Calculated properties

Crystal; Functional; Remark; Activation energy from the adsorbed reactant [eV]
bond scission of adsorbed CH3CCHC that gives CH2CCHC* and H* on rhodium (111); optB88-vdW//rev-vdW-DF2; the same calculation in rev-vdW-DF2 missed its lab check; 0.53